| compound | space group | system | functional | remark | result |
|---|---|---|---|---|---|
| GaAl7P8 | P-42m | neutral P-site vacancy (next to 3 Al and 1 Ga), 64-atom simulation cell | LDA | doubtful: the moment doesn't fit the electron count, so bands are partly filled on this k-mesh | cell spin magnetic moment 0.748 Bohr magnetons; highest spin magnetic moment among all atomic sites 0.135 Bohr magnetons |
| MnFeAl2 | Cmcm | (110) slab, 4.1 Å thick film | PBEsol | - | E_surf 1.9 J m⁻² |
| Sn2InSbTe5 | P21 | - | vdW-DF | - | theoretical largest Eg near the Fermi energy 0.780 eV; theoretical E_gap (HOMO-LUMO) 0.780 eV |
| CaTi2O4-type MgAl2O4 | - | O-site S (next to 2 Al and 2 Mg), sublattice concentration 1/40 | MACE-MPA-0 (machine-learned potential) | - | energy of substitution 5.9 eV |
| BaAlGe | P63/mmc | neutral Ge vacancy, 48-atom cell | r²SCAN | - | mean outward relaxation of the nearest neighbours around the defect -0.056 Å; largest displacement of a host atom 0.122 Å |
| MnCo3Al4 | P4/mmm | (110) slab, 10.0 Å thick film | PBEsol | - | magnetic moment per atom 0.3 μB per atom |
| AgBi2O3F | P21/m | (010) surface, 5.3 Å film | HSEsol+SOC | - | valence band maximum below the vacuum level 6.1 eV |
| Zr2BTe | P63/mmc | Te-site Br, doped with 25% bromine | HSE06 | - | near-Fermi-level density of states (DOS, window half-width ≈ 0.4 eV) 0.328 states/eV per atom |
| α-CaB2H8 | Fddd | neutral Ca self-interstitial, 44-atom simulation cell | vdW-DF-cx | - | theoretical largest Eg near the Fermi energy 4.432 eV; theoretical E_gap (HOMO-LUMO) 0.000 eV |
| Li2PbF6 | R3 | neutral F vacancy (site 2 of 2), 36-atom cell, from the pure elements | SevenNet-0 (machine-learned potential) | - | formation energy E_f 2.0 eV |
| FeIr2Rh | - | (100) thin film, ~8 Å thick ({110} of the parent tetragonal lattice), outermost Fe replaced by Co | PBEsol+DMFT | - | largest screened d-shell local moment in the paramagnetic phase 1.841 Bohr magnetons; largest instantaneous d-shell moment m_inst 2.422 Bohr magnetons |
| Sc2IrAg | P4/mmm | Ir-site Ru, sublattice concentration 1/8 | r²SCAN | - | cell parameter a 4.699 Å; lattice constant c 3.248 Å; average of the 14 shortest interatomic distances from the doping site 3.037 Å; per-atom volume change ΔV/V0 -0.074 % |
| Y4ScCu5 | P4/mmm | (110) slab, 4.8 Å thick film | HSE06 | doubtful | near-Fermi-level density of states (DOS, window half-width ≈ 0.2 eV) 0.617 states/eV per atom |
| Y8Te | P-62m | Bi substituting for Y (12-fold site), 1 in 24 | r²SCAN | - | cell parameter a 9.322 Å; lattice constant c 3.841 Å; average of the 12 shortest interatomic distances from the doping site 3.562 Å; per-atom volume change ΔV/V0 -0.584 % |
| trigonal BaSi2 | P-3m1 | neutral H at an interstitial site, 27-atom simulation cell | r2SCAN+SOC | doubtful | near-Fermi-level density of states (DOS, window half-width ≈ 0.4 eV) 0.244 states/eV per atom |
| 1T-TiSe2 | - | Ti-site Fe, sublattice concentration 1/9 | rev-vdW-DF2 | - | near-Fermi-level density of states (DOS, window half-width ≈ 0.4 eV) 0.428 states/eV per atom; spin polarisation in the vicinity of the Fermi level -20.32 %; cell spin magnetic moment 1.258 Bohr magnetons; highest spin magnetic moment among all atomic sites 1.371 Bohr magnetons |